First-principles data

ureyite (NaCrSi₂O₆) was studied in r²SCAN+U and HSE06, where its maximum polar-mode LO frequency ω_LO equals 1175 cm^-1.
Within r²SCAN+U+rVV10 and HSE06, C₆H₁₂K₂MnN₈O₁₆ [P-1] is found to have a maximum polar-mode LO frequency ω_LO of 3749 cm^-1.
Al2SnTe [I-42d] was studied in r²SCAN and r²SCAN+rVV10, where its maximum polar-mode LO frequency ω_LO equals 351 cm^-1.
Within r²SCAN and r²SCAN+rVV10, Sr₂ZnAs₂ [Ibam] is found to have a maximum polar-mode LO frequency ω_LO of 219 cm^-1.
Within r²SCAN+U+rVV10 and HSE06, CoMnS2 [P-4m2] is found to have a maximum polar-mode LO frequency ω_LO of 354 cm^-1.
Within r²SCAN and r²SCAN+rVV10, uranyl metaborate (UB₂O₆) [C2/c] is found to have a maximum polar-mode LO frequency ω_LO of 1574 cm^-1.
Within r²SCAN+U and HSE06, O3-type potassium chromite is found to have a maximum polar-mode LO frequency ω_LO of 646 cm^-1.
Within DFT-r2SCAN, potassium hydrogen disulfate (KHS₂O₇) [P2₁/c] is found to have a maximum polar-mode LO frequency ω_LO of 2822 cm^-1.